{"compound": "GaV4S8(001) surface", "space_group": "F-43m", "system": "t_film = 9.5 Å", "method": "r2SCAN+rVV10", "E_vac − EF [eV]": 5.26}
{"compound": "CaRbBrI2(010) surface", "space_group": "P2_1/m", "system": "t_film = 6.9 Å", "method": "HISS", "conduction band minimum below the vacuum level [eV]": 2.17}